{"formula": "Sn2TiSe5S", "sg": "Cm", "xc": "rev-vdW-DF2", "calculated band gap [eV]": 0.00}